DFT results

## tetragonal FeNbO6Pb2 (P4/mmm, no. 123)
mBEEF results
formation energy: -1.9 eV/atom

## orthorhombic Al2As3BiIn2 (Amm2, no. 38)
r2SCAN+D3(BJ) results
formation energy: -0.3 eV/atom

## trigonal Al2InN6Sc3 (P3m1, no. 156)
PET-OMAD-S (machine-learned potential) results
formation energy: -1.4 eV/atom

## TiNb3B4 (Pmm2)
PET-OMAD-S (machine-learned potential) results
formation energy: -0.9 eV/atom

## Sb2SSe2 (C2/m)
rVV10 results
formation energy: -0.3 eV/atom

## tetragonal CHf4O3 (P4/mmm, no. 123)
r²SCAN results
formation energy: -2.0 eV/atom

## LiIn2AlCl6 (Fm-3m)
PBEsol results
formation energy: -1.3 eV/atom

## orthorhombic BiKLi2 (Pmmn, no. 59)
rVV10 results
formation energy: -0.5 eV/atom

## Mg4IrPtSi2 (P-6m2)
rev-vdW-DF2 results
formation energy: -0.6 eV/atom

## tetragonal As2Ga7P2Sb3 (I-4m2, no. 119)
SCAN+rVV10 results
formation energy: -0.2 eV/atom

## CaY2TiO6 (R3)
vdW-DF-cx results
remark: doubtful: it includes the strain energy of another functional's geometry
formation energy: -3.6 eV/atom

## monoclinic AlGaN4Sc2 (Cm, no. 8)
PBEsol results
formation energy: -1.3 eV/atom

## KNaBaSn (F-43m)
r2SCAN+D3(BJ) results
formation energy: -0.4 eV/atom

## Mg2Zn3Te5 (I-4m2)
LDA results
formation energy: -0.5 eV/atom

## GeMgO3 ilmenite
rev-vdW-DF2 results
formation energy: -2.3 eV/atom
observed: GeMgO3 (phase not stated): formation enthalpy = -1208.3 kJ/mol (298 K)

## rhombohedral BaGa2Pt (R-3m, no. 166)
rev-vdW-DF2 results
remark: doubtful: it includes the strain energy of another functional's geometry
formation energy: -0.7 eV/atom

## rhombohedral B2W (R-3m, no. 166)
HSE06 results
formation energy: -0.3 eV/atom

## tetragonal AlCd2CuSe4 (I-42m, no. 121)
optB88-vdW results
remark: doubtful: it includes the strain energy of another functional's geometry
formation energy: -0.6 eV/atom

## Be2ZnSe2Te (I-4m2)
r²SCAN results
formation energy: -0.7 eV/atom

## In7P4Sb3 (R3m)
r²SCAN results
formation energy: -0.3 eV/atom

## AgAlGeSe3S (P1)
r2SCAN+D3(BJ) results
remark: doubtful: it includes the strain energy of another functional's geometry
formation energy: -0.6 eV/atom

## rhombohedral Pb3Te4Zn (R3m, no. 160)
HSE06 results
formation energy: -0.3 eV/atom

## orthorhombic CHf3Si (Cmcm, no. 63)
HSE06 results
formation energy: -0.9 eV/atom

## tetragonal CaCdCs2Sb2 (P-4m2, no. 115)
r²SCAN results
formation energy: -0.8 eV/atom

## cubic GaTi3 (Pm-3n, no. 223)
MS2 results
remark: doubtful: it includes the strain energy of another functional's geometry
formation energy: -0.3 eV/atom

## hexagonal GeNi3Pd3Si2 (P-6, no. 174)
HSE06 results
remark: doubtful: it includes the strain energy of another functional's geometry
formation energy: -0.7 eV/atom

## monoclinic Pt3S5Te (Cm, no. 8)
LAK results
remark: doubtful: it includes the strain energy of another functional's geometry
formation energy: -0.4 eV/atom

## orthorhombic AgPtTi4 (Cmmm, no. 65)
SevenNet-0 (machine-learned potential) results
formation energy: -0.4 eV/atom

## Ti5Pt (Cmmm)
PBEsol results
formation energy: -0.4 eV/atom

## NaAlVO4 (I-4)
r2SCAN+rVV10 results
remark: doubtful: it includes the strain energy of another functional's geometry
formation energy: -2.7 eV/atom

## trigonal As2CaLaPd2 (P-3m1, no. 164)
r2SCAN+SOC results
formation energy: -1.3 eV/atom

## tetragonal Al2PdPt (P4/mmm, no. 123)
LDA results
remark: doubtful: it includes the strain energy of another functional's geometry
formation energy: -0.9 eV/atom